## In-Zn-O in the amorphous phase (In:Zn at. ratio 1:5), Zn atom (bonded to 4 O at 1.96 to 2.04 Å) (the lower in coupling of 2 such), undefected host, quenched structure no. 6
HSE06 on r2SCAN geometries results
remark: such values missed their lab check; a learned potential made the glass; the sign means little, as η is near 1
⁶⁷Zn quadrupole coupling C_Q (eQV_zz/h): 15.1 MHz

## Ga-Zn-O in the amorphous phase (Ga:Zn at. ratio 1:2), Zn atom (bonded to 4 O; 2.40 Å from the defect) at interstitial H (charge +1; as a hydroxyl; nearest metals Zn at 2.3 Å, Zn at 2.4 Å, Ga at 2.5 Å, Zn at 2.8 Å and Zn at 3.0 Å)
HSE06 on r2SCAN geometries results
remark: such values missed their lab check; a learned potential made the glass; the sign means little, as η is near 1
⁶⁷Zn quadrupole coupling C_Q (eQV_zz/h): -14.5 MHz